{"formula": "H-terminated Si(110) (one H per surface Si) after addition of 1.6 HF per nm²", "case": "recoil ejection of F from the surface, kick along the outward normal to the F atom, which has 1 F-Si bond to the surface and is outermost, 1.25 nm² cell at 0 K", "xc": "r²SCAN molecular dynamics", "remark": "not checked against measurements", "estimated outward translational kinetic energy of emitted F₂(SiH) far from the surface, given a recoil of 5.548 eV [eV]": 0.39, "estimated outward translational kinetic energy of emitted F₂(SiH) far from the surface, given a recoil of 6.873 eV [eV]": 0.78, "estimated outward translational kinetic energy of emitted F₂(SiH) far from the surface, given a recoil of 7.65 eV [eV]": 0.75, "estimated outward translational energy of the desorbed F atom after a recoil of 9.495 eV [eV]": 0.69}